First-principles data

Calculations on an In atom (with a share of the trapped electrons; neighbours O at 2.06, 2.24, 2.24 and 2.38 Å; nearest metal In at 3.19 Å; 3.72 Å from the defect) at interstitial H (charge -1; as a hydroxyl; nearest metals In at 2.6 Å, In at 2.7 Å, In at 2.7 Å, In at 2.8 Å and In at 2.9 Å) in In2O3 with an amorphous structure with LAK ΔSCF on r²SCAN geometries (remark: not checked against measurements; a learned potential made the glass; it may ionize in a larger cell; metals trap two of the electrons, and in HSE06 such forms are almost never as stable as charge +1; includes a lasting rearrangement of the glass; without the cell's charged background, about 0.2 eV higher per unit of positive charge) yield a ΔE_B(In 3d) with respect to the pristine-film In average of -0.48 eV.

With r²SCAN ΔSCF, we obtain for an In atom (neighbours O at 2.20, 2.22, 2.29, 2.31 and 2.38 Å; H at 1.90 Å; nearest metal Ga at 3.31 Å; 1.9 Å from the defect) at an O vacancy holding one H (charge +1; as H on metal; the missing O was bonded to 4 In; nearest metals In at 2.2 Å, In at 2.2 Å, In at 2.4 Å, In at 2.6 Å and In at 3.6 Å) in a-InGaO (In:Ga = 2:1) (remark: not checked against measurements; a learned potential made the glass; without the cell's charged background, about 0.2 eV higher per unit of positive charge) a ΔE_B(In 3d) with respect to the pristine-film In average of 0.52 eV.

Calculations on an In atom (bonded to 5 O at 2.11 to 2.25 Å; 2.4 Å from the defect's centre; 0.1 Å into the amorphous In3GaZn2O8 from the interface) at an O vacancy (charge +2; 0.7 Å into the amorphous In3GaZn2O8 from the interface) in a stack of amorphous HfO2 on amorphous In3GaZn2O8 with HSE06 ΔSCF (remark: atoms' shifts narrowly missed their lab check; one small model of the interface; not converged with the cell's size) yield a ΔE_B(In 3d) referenced to the average line position inside the a-In3GaZn2O8 layer without the defect of 1.09 eV.

With HSE06 ΔSCF on r²SCAN geometries, we obtain for an In atom (with a share of the trapped electrons; neighbours O at 2.14, 2.20, 2.25, 2.26 and 2.27 Å; nearest metal Ga at 2.81 Å; 2.0 Å from the defect) at an O vacancy with one H 3.9 Å away (charge -1; as H on metal; the missing O was bonded to 1 In, 2 Ga and 1 Zn; the metals nearest to the vacant site are Ga at 1.8 Å, In at 2.0 Å, In at 2.2 Å, Zn at 2.5 Å and In at 3.2 Å) in amorphous multicomponent oxide with In, Ga and Zn cations in a mole ratio of 1:2:1 (remark: not checked against measurements; a learned potential made the glass; the structure isn't a minimum in HSE06; metals trap two of the electrons, and in HSE06 such forms are almost never as stable as charge +1; without the cell's charged background, about 0.2 eV higher per unit of positive charge) a ΔE_B(In 3d) with respect to the pristine-film In average of -0.57 eV.

Calculations on an In atom (with a share of the trapped electrons; neighbours O at 2.10, 2.10 and 2.14 Å; nearest metal Zn at 2.59 Å; 3.96 Å from the defect) at interstitial H (charge -1; as a hydroxyl; nearest metals Zn at 2.6 Å, Zn at 2.6 Å, In at 2.6 Å, In at 2.8 Å and In at 2.8 Å) in amorphous multicomponent oxide with In, Ga and Zn cations in a mole ratio of 2:1:3 with LAK ΔSCF on r²SCAN geometries (remark: not checked against measurements; a learned potential made the glass; it may ionize in a larger cell; metals trap two of the electrons, and in HSE06 such forms are almost never as stable as charge +1; includes a lasting rearrangement of the glass; without the cell's charged background, about 0.2 eV higher per unit of positive charge) yield a ΔE_B(In 3d) with respect to the pristine-film In average of -0.89 eV.

Calculations on an In atom (with a share of the trapped electrons; neighbours O at 2.24, 2.25, 2.30 and 2.33 Å; nearest metal In at 3.01 Å; 1.65 Å from the defect) at an O vacancy (charge 0; the missing O was bonded to 3 In and 1 Ga; nearest metals In at 1.7 Å, In at 2.0 Å, Ga at 2.4 Å, In at 2.7 Å and In at 3.6 Å) in a-InGaO (In:Ga = 3:1) with LAK ΔSCF on r²SCAN geometries (remark: not checked against measurements; a learned potential made the glass) yield a ΔE_B(In 3d) with respect to the pristine-film In average of -0.05 eV.

With PBEsol ΔSCF on HSE06 geometries, we obtain for an In atom (bonded to 5 O at 2.04 to 2.34 Å; 2.9 Å from the defect's centre; 3.6 Å into the amorphous InGa3Zn2O8 from the interface) at C on O's site with added H (charge +7; 2.9 Å into the amorphous InGa3Zn2O8 from the interface) in a stack of amorphous HfO2/amorphous InGa3Zn2O8 heterostructure (remark: atoms' shifts narrowly missed their lab check; one small model of the interface; includes a wider rearrangement of the stack; an unsure alignment; atoms move off their sites) a ΔE_B(In 3d) referenced to the average line position inside the a-InGa3Zn2O8 layer without the defect of 0.63 eV, an In 3d initial-state shift with respect to the average binding energy in the interior of the amorphous InGa3Zn2O8 without the defect of 0.58 eV and an In 3d final-state shift, referenced to the mean peak position in the interior of the pristine amorphous InGa3Zn2O8 of 0.05 eV.

With LAK ΔSCF on r²SCAN geometries, we obtain for an In atom (with a share of the trapped electrons; neighbours O at 2.07, 2.14, 2.15 and 2.15 Å; nearest metal In at 2.95 Å; 4.33 Å from the defect) at interstitial H (charge -1; as a hydroxyl; nearest metals In at 2.4 Å, In at 2.5 Å, In at 2.7 Å, In at 2.9 Å and Ga at 3.2 Å) in amorphous In-Ga-Zn oxide (In:Ga:Zn = 10:1:1) (remark: not checked against measurements; a learned potential made the glass; it may ionize in a larger cell; metals trap two of the electrons, and in HSE06 such forms are almost never as stable as charge +1; includes a lasting rearrangement of the glass; without the cell's charged background, about 0.2 eV higher per unit of positive charge) a ΔE_B(In 3d) with respect to the pristine-film In average of -0.05 eV.

Calculations on an In atom (with a share of the trapped electrons; neighbours O at 2.08, 2.12 and 2.17 Å; nearest metal Ga at 2.51 Å; 5.37 Å from the defect) at an O vacancy holding one H (charge -1; as H on metal; the missing O was bonded to 3 Ga; nearest metals Ga at 1.6 Å, Ga at 2.1 Å, Ga at 2.9 Å, In at 3.1 Å and In at 3.4 Å) in a-InGaO (In:Ga = 1:2) with HSE06 ΔSCF on r²SCAN geometries (remark: not checked against measurements; a learned potential made the glass; metals trap two of the electrons, and in HSE06 such forms are almost never as stable as charge +1; includes a lasting rearrangement of the glass; without the cell's charged background, about 0.2 eV higher per unit of positive charge) yield a ΔE_B(In 3d) with respect to the pristine-film In average of -0.12 eV.

Calculations on an In atom (neighbours O at 2.11, 2.15, 2.26 and 2.28 Å; H at 1.76 Å; nearest metal Zn at 3.00 Å; 1.76 Å from the defect) at an O vacancy with one H 4.2 Å away (charge +1; as H on metal; the missing O was bonded to 3 In and 1 Zn; the metals nearest to the vacant site are In at 2.0 Å, In at 2.3 Å, In at 2.5 Å, Zn at 2.6 Å and Zn at 2.6 Å) in a-InZnO (In:Zn = 1:1) with HSE06 ΔSCF on r²SCAN geometries (remark: not checked against measurements; a learned potential made the glass; without the cell's charged background, about 0.2 eV higher per unit of positive charge) yield a ΔE_B(In 3d) with respect to the pristine-film In average of -0.01 eV.

With LAK ΔSCF on r²SCAN geometries, we obtain for an In atom (with a share of the trapped electrons; neighbours O at 2.15, 2.18, 2.20, 2.27 and 2.31 Å; nearest metal Zn at 2.62 Å; 2.53 Å from the defect) at interstitial H (charge -1; as a hydroxyl; nearest metals Ga at 2.4 Å, In at 2.5 Å, Ga at 2.5 Å, Zn at 2.6 Å and Zn at 2.6 Å) in amorphous multicomponent oxide with In, Ga and Zn cations in a mole ratio of 5:1:6 (remark: not checked against measurements; a learned potential made the glass; it may ionize in a larger cell; metals trap two of the electrons, and in HSE06 such forms are almost never as stable as charge +1; includes a lasting rearrangement of the glass; without the cell's charged background, about 0.2 eV higher per unit of positive charge) a ΔE_B(In 3d) with respect to the pristine-film In average of -0.67 eV.

With PBEsol ΔSCF on HSE06 geometries, we obtain for an In atom (bonded to 6 O at 2.01 to 2.48 Å; 1.6 Å from the defect's centre; 2.5 Å into the amorphous InGaZnO4 from the interface) at a Ga vacancy with added H (charge 0; 1.3 Å into the amorphous InGaZnO4 from the interface) in a stack of a-SiO2 on a-InGaZnO4 (model 2) (remark: atoms' shifts narrowly missed their lab check; one small model of the interface; includes a wider rearrangement of the stack; atoms move off their sites) an In 3d binding energy shift with respect to the same atom without the defect of -0.74 eV, an In 3d ΔBE, initial-state part (with defect minus without, same atom) of -0.55 eV and a final-state contribution to the In 3d core-level shift relative to the same atom without the defect of -0.19 eV.

With r²SCAN ΔSCF, we obtain for an In atom (with a share of the trapped electrons; neighbours O at 2.09, 2.13 and 2.19 Å; nearest metal Zn at 2.59 Å; 1.83 Å from the defect) at an O vacancy (charge 0; the missing O was bonded to 2 In, 1 Ga and 1 Zn; nearest metals In at 1.8 Å, Zn at 1.9 Å, In at 2.3 Å, Zn at 3.2 Å and Ga at 3.2 Å) in amorphous multicomponent oxide with In, Ga and Zn cations in a mole ratio of 1:3:2 (remark: not checked against measurements; a learned potential made the glass; includes a lasting rearrangement of the glass) a ΔE_B(In 3d) with respect to the pristine-film In average of -0.60 eV.

With r²SCAN ΔSCF, we obtain for Ir_Ga in CuAu-type GaInAs2 (In and Ga in alternate (001) planes (the real alloy is mostly random), charge +2, atom: In with 4 As at 2.61 to 2.70 Å, 4.2 Å from the defect) (remark: such values missed their lab check, which had only other elements; one k-point can split like atoms by about 0.3 eV) an In 3d core-level binding energy shift from the defect-free crystal of 0.32 eV, an initial-state term of ΔE_B(In 3d) (defective minus perfect crystal) of 0.39 eV and a ΔE_B(In 3d) due to final-state effects (vs. the pristine host) of -0.07 eV.

With HSE06 ΔSCF on r²SCAN geometries, we obtain for an In atom (with a share of the trapped electrons; neighbours O at 2.12 and 2.16 Å; H at 1.82 Å; nearest metal In at 2.86 Å; 1.44 Å from the defect) at an O vacancy holding one H (charge -1; as H on metal; the missing O was bonded to 3 In; nearest metals In at 1.4 Å, In at 2.2 Å, In at 2.6 Å, In at 3.6 Å and Ga at 3.8 Å) in amorphous multicomponent oxide with In, Ga and Zn cations in a mole ratio of 4:1:1 (remark: not checked against measurements; a learned potential made the glass; metals trap two of the electrons, and in HSE06 such forms are almost never as stable as charge +1; includes a lasting rearrangement of the glass; without the cell's charged background, about 0.2 eV higher per unit of positive charge) a ΔE_B(In 3d) with respect to the pristine-film In average of 0.15 eV.

With r²SCAN ΔSCF, we obtain for an In atom (neighbours O at 2.14, 2.15, 2.16 and 2.26 Å; H at 1.79 Å; nearest metal Zn at 3.04 Å; 1.79 Å from the defect) at an O vacancy holding one H (charge +1; as H on metal; the missing O was bonded to 4 In; nearest metals In at 2.0 Å, In at 2.4 Å, In at 2.4 Å, In at 2.9 Å and In at 3.4 Å) in a-InZnO (In:Zn = 5:1) (remark: not checked against measurements; a learned potential made the glass; without the cell's charged background, about 0.2 eV higher per unit of positive charge) a ΔE_B(In 3d) with respect to the pristine-film In average of 0.18 eV.